{"formula": "Ag0.35Cu0.65InTe2", "sg": "I-42d", "case": "random-alloy phase", "xc": "r²SCAN+rVV10", "mean nearest neighbour distances (Cu–Te) [Å]": 2.58, "mean nearest neighbour distances (Ag–Te) [Å]": 2.75}
{"formula": "Ag0.125Cu0.875AlSe2", "sg": "I-42d", "case": "random-alloy phase", "xc": "r²SCAN", "mean nearest neighbour distances (Cu–Se) [Å]": 2.43, "mean nearest neighbour distances (Ag–Se) [Å]": 2.60}
{"formula": "Zr0.5Mn0.5Pt3", "sg": "Pm-3m", "case": "random-alloy phase", "xc": "r²SCAN", "mean nearest neighbour distances (Mn–Pt) [Å]": 2.80, "mean nearest neighbour distances (Zr–Pt) [Å]": 2.82}
{"formula": "CuSc0.5Al0.5O2", "sg": "P6_3/mmc", "case": "random-alloy phase", "xc": "r²SCAN", "mean nearest neighbour distances (Al–O) [Å]": 1.94, "mean nearest neighbour distances (Sc–O) [Å]": 2.09}
{"formula": "CdSi0.25Ge0.75As2", "sg": "I-42d", "case": "random-alloy phase", "xc": "r²SCAN+rVV10", "mean nearest neighbour distances (Ge–As) [Å]": 2.43, "mean nearest neighbour distances (Si–As) [Å]": 2.36}
{"formula": "Zr0.767Hf0.233C", "sg": "Fm-3m", "case": "random-alloy phase", "xc": "r²SCAN", "mean nearest neighbour distances (Hf–C) [Å]": 2.34, "mean nearest neighbour distances (Zr–C) [Å]": 2.35}
{"formula": "Ag0.375Cu0.625AlSe2", "sg": "I-42d", "case": "random-alloy phase", "xc": "r²SCAN", "mean nearest neighbour distances (Cu–Se) [Å]": 2.44, "mean nearest neighbour distances (Ag–Se) [Å]": 2.63}
{"formula": "Rh0.5Ru0.5Al", "sg": "Pm-3m", "case": "random-alloy phase", "xc": "r²SCAN", "mean nearest neighbour distances (Ru–Al) [Å]": 2.57, "mean nearest neighbour distances (Rh–Al) [Å]": 2.59}
{"formula": "SrMo0.25W0.75O4", "sg": "I4_1/a", "case": "random-alloy phase", "xc": "r²SCAN", "mean nearest neighbour distances (W–O) [Å]": 1.79, "mean nearest neighbour distances (Mo–O) [Å]": 1.77}
{"formula": "Cr0.25Hf0.75O2", "sg": "P2_1/c", "case": "random-alloy phase", "xc": "r²SCAN", "mean nearest neighbour distances (Hf–O) [Å]": 2.13, "mean nearest neighbour distances (Cr–O) [Å]": 2.03}
{"formula": "BaMo0.5Zr0.5(PO4)2", "sg": "P-1", "case": "random-alloy phase", "xc": "r²SCAN+U", "mean nearest neighbour distances (Mo–O) [Å]": 2.03, "mean nearest neighbour distances (Zr–O) [Å]": 2.08}
{"formula": "HfSTe", "sg": "P-3m1", "case": "random-alloy phase", "xc": "r²SCAN+rVV10", "mean nearest neighbour distances (Hf–S) [Å]": 2.54, "mean nearest neighbour distances (Hf–Te) [Å]": 2.88}
{"formula": "AgGa0.25In0.75Te2", "sg": "I-42d", "case": "random-alloy phase", "xc": "r²SCAN+rVV10", "mean nearest neighbour distances (In–Te) [Å]": 2.80, "mean nearest neighbour distances (Ga–Te) [Å]": 2.64}
{"formula": "Ca3Ge0.381Sn0.619O", "sg": "Pm-3m", "case": "random-alloy phase", "xc": "r²SCAN", "mean nearest neighbour distances (Ca–Ge) [Å]": 3.35, "mean nearest neighbour distances (Ca–Sn) [Å]": 3.39}
{"formula": "Mn0.25Fe0.75B4", "sg": "Pnnm", "case": "random-alloy phase", "xc": "r²SCAN", "mean nearest neighbour distances (Fe–B) [Å]": 2.14, "mean nearest neighbour distances (Mn–B) [Å]": 2.14}
{"formula": "ScAs0.267Sb0.733", "sg": "Fm-3m", "case": "random-alloy phase", "xc": "r²SCAN+rVV10", "mean nearest neighbour distances (Sc–Sb) [Å]": 2.91, "mean nearest neighbour distances (Sc–As) [Å]": 2.80}